First-principles data

[r2SCAN] In₂ScLa₉ (P4/mmm): nearest neighbours (La–In) = 3.58 Å, nearest neighbours (La–La) = 3.59 Å, nearest neighbours (La–Sc) = 3.60 Å
[r2SCAN] NiRhPt14 (Amm2): nearest neighbours (Ni–Pt) = 2.72 Å, nearest neighbours (Pt–Pt) = 2.73 Å, nearest neighbours (Rh–Pt) = 2.74 Å
[r²SCAN+U] MoRaF₅ (P2₁2₁2₁): nearest neighbours (Mo–F) = 2.03 Å, nearest neighbours (Ra–F) = 2.77 Å
[r2SCAN] hexagonal AlCe₃: nearest neighbours (Ce–Ce) = 3.04 Å, nearest neighbours (Ce–Al) = 3.19 Å
[r²SCAN+rVV10] HgAgSeCl (Pbam): nearest neighbours (Hg–Se) = 2.49 Å, nearest neighbours (Ag–Cl) = 2.52 Å
[r²SCAN+rVV10] Ba2MnScSe5 (Cmc21): nearest neighbours (Mn–Se) = 2.39 Å, nearest neighbours (Sc–Se) = 2.59 Å, nearest neighbours (Ba–Se) = 3.22 Å
[r2SCAN] Sc4Pd2ZnIn (R-3m): nearest neighbours (Sc–Zn) = 2.81 Å, nearest neighbours (Sc–Pd) = 2.86 Å, nearest neighbours (Sc–In) = 2.96 Å
[r²SCAN+rVV10] Sc₇CBr₁₂ (R3): nearest neighbours (Sc–C) = 2.26 Å, nearest neighbours (Sc–Br) = 2.64 Å